First-principles data

non-crystalline Si₂N₂O with functional groups at areal densities of 1.7 nm⁻² (NH₂), 3.4 nm⁻² (OH) and 3.4 nm⁻² (NH), etch step (*N)(*O)2SiF + HCl(g) → (*N)(*O)SiClF + *OH (HCl breaking the Si-O back bond), at the Si that starts bonded to F at 1.59, O at 1.62, O at 1.62 and N at 1.70 Å, whose 1.62 Å bond breaks, 1.18 nm² cell
functional: r2SCAN+rVV10
remark: its edge-sharing tetrahedra may be unusually reactive; one patch of a glass that a learned potential made; one site of one small amorphous model; the surface is metastable, as it has a lower form
equilibrium length of the product's new Si-Cl bond: 2.06 Å
equilibrium length of the product's new O-H bond: 0.97 Å

Si(100)-(2×1):I with one I per dimer atom, etch step (*Si)2(*SiI)SiI + HCl(g) → (*Si)2SiICl + *SiHI (HCl breaking the Si-Si dimer bond), 1.18 nm² cell
functional: r2SCAN+rVV10
remark: includes the strain of a crowded layer
equilibrium length of the product's new Si-Cl bond: 2.10 Å
equilibrium length of the product's new Si-H bond: 1.53 Å

2×1-reconstructed Si₀.₅Ge₀.₅(100) surface, one Cl per dimer atom, etch step Cl(g) → Cl (on its neighbour Si), with none of the surface's bonds parted (the first reaction of Cl• near the Si-Si back bond of (*Ge)(*GeCl)(*Si)SiCl), 1.22 nm² cell
functional: r2SCAN+rVV10
remark: its electronic state is in doubt; one random arrangement of the alloy
d_Si-Cl (new bond, product): 2.28 Å